Compound, Symmetry, Case, Method, Remark, Highest-frequency Γ mode without LO–TO splitting [cm-1]
Mg5ZnO6, R32, -0.5% biaxial strain in the (0001) plane, DFT (PBEsol), without LO-TO splitting, 552
NbZnI4, "C2/m, No. 12", on the lattice of NbCdI4, r2SCAN+D3(BJ), without LO-TO splitting, 207